Calculated properties

compound  space group  system  method  result
rhombohedral ordered ZnS0.6Se0.4  R3m  biaxially strained by +3% in the (10-10) plane  GGA-PBE  energy relative to the unstrained cell 14.36 meV/atom; mean in-plane stress, positive in tension 3.443 GPa
orthorhombic Co3Fe  Pmm2  biaxially strained by -1% in the (001) plane  CHGNet 0.3.0 (machine-learned potential)  energy relative to the unstrained cell 1.012 meV/atom; mean in-plane stress, positive in tension -1.294 GPa
orthorhombic Cu2MgO3  Pmmn  biaxially strained by -3% in the (001) plane  CHGNet 0.3.0 (machine-learned potential)  energy relative to the unstrained cell 10.39 meV/atom; mean in-plane stress, positive in tension -5.540 GPa
cubic gallium monoarsenide  -  uniaxial [111] strain of -1%  GFN1-xTB (tight binding)  energy relative to the unstrained cell 0.626 meV/atom; uniaxial stress, positive in tension -0.854 GPa
ZnSiN2  P3m1  +1.6% uniaxial strain along [1-100]  GGA-PBEsol  energy relative to the unstrained cell 2.097 meV/atom; uniaxial stress, positive in tension 4.132 GPa
orthorhombic N2O3Zr3  Cmc21  biaxially strained by -2.25% in the (001) plane  PET-OMAD-S+D3(BJ) (machine-learned potential)  energy relative to the unstrained cell 16.79 meV/atom; mean in-plane stress, positive in tension -8.738 GPa
γ-trigermanium tetranitride  Fd-3m  biaxially strained by +1% in the (111) plane  DFT-LDA  energy relative to the unstrained cell 3.247 meV/atom; mean in-plane stress, positive in tension 5.987 GPa
rhombohedral Lu4O12Ti3  R-3  biaxially strained by -2% in the (0001) plane  r2SCAN meta-GGA  energy relative to the unstrained cell 12.50 meV/atom; mean in-plane stress, positive in tension -8.724 GPa